Simulation summary

According to r2SCAN molecular dynamics, the recoil ejection of Cl from the surface of (100)-oriented aluminum with 0.8 × 10¹⁴ chlorine atoms/cm² added to its bare surface (PKA: outermost Cl with 2 Cl–Al bonds to the surface, direction: outward normal, cell: 1.27 nm², temperature: 0 K) (remark: not checked against measurements) has an estimated outward kinetic energy E_k retained by the chlorine atom after ejection by a recoil of 5.101 eV of 1.40 eV.

At the r2SCAN molecular dynamics level, the recoil ejection of Cl from the surface of (100) germanium substrate, originally bare with buckled dimers in a p(2×2) pattern, that has taken up 3.1 × 10¹⁴ HCl/cm² (Cl recoil perpendicular to and away from the surface, outermost site, 1 Cl–Ge surface bond, cell area 1.28 nm², 0 K) (remark: not checked against measurements) shows an estimated outward kinetic energy E_k retained by the chlorine atom after ejection by a recoil of 4.051 eV of 0.11 eV and an estimated outward kinetic energy E_k retained by the chlorine atom after ejection by a recoil of 5.381 eV of 1.56 eV.